Calculated properties

| compound | symmetry | case | theory | remark | result |
|---|---|---|---|---|---|
| (100) YbAg2Si2 surface | I4/mmm | 4.1 Å film | DFT-r2SCAN | doubtful | DOS within ~0.2 eV of EF 1.186 states/eV per atom |
| (100) MnPtCu2 surface | I4/mmm | 3.7 Å film | DFT-HSE06 | doubtful | DOS within ~0.2 eV of EF 0.204 states/eV per atom; spin polarization around the Fermi energy 27.79 % |
| SrLaO4 | Cm | (010) surface, 10.1 Å film | DFT-r2SCAN | - | DOS within ~0.2 eV of EF 1.169 states/eV per atom |
| (110) Nb2Ru3Al surface | P4/mmm | 8.8 Å film | DFT-r2SCAN | doubtful | DOS within ~0.2 eV of EF 0.479 states/eV per atom |
| (100) Y2Cu2O5 surface | C2/m | 11.5 Å film | DFT-HSE06 | - | DOS within ~0.2 eV of EF 0.203 states/eV per atom |
| AgCu4Al2 | - | film with its surfaces parallel to the (100) planes, about 8 Å thick (on the ordered crystal's own axes), with Ni for the outermost Ag | DFT-HSE06 | - | DOS within ~0.2 eV of EF 0.293 states/eV per atom |
| (010) Au2Zn3 surface | Fdd2 | 13.2 Å film | DFT-HSE06 | doubtful | DOS within ~0.2 eV of EF 0.218 states/eV per atom |
| (11-20) HfZr2TiN4 surface | P3m1 | 6.2 Å film | DFT-r2SCAN | - | DOS within ~0.2 eV of EF 0.520 states/eV per atom |
| (110) CrPt5 surface | P4/mmm | 3.8 Å film | DFT-PBEsol | - | DOS within ~0.2 eV of EF 1.518 states/eV per atom; spin polarization around the Fermi energy 7.73 %; maximum local spin moment 0.621 μ_B |
| CuIn6Sb2 | P-62m | - | DFT-PBEsol | - | DOS within ~0.2 eV of EF 0.446 states/eV per atom; C11 62.28 GPa; C12 69.72 GPa; C13 40.76 GPa; C33 65.54 GPa; C44 10.19 GPa |
| CoPtSe4 | P2/m | 2D sheet, 3 layers | DFT-HSE06 | - | DOS within ~0.2 eV of EF 0.302 states/eV per atom |
| SrIrNiSb2 | - | (100) film, about 11 Å thick (on the ordered crystal's own axes), with Ru for the outermost Ir | TM | - | DOS within ~0.2 eV of EF 0.710 states/eV per atom |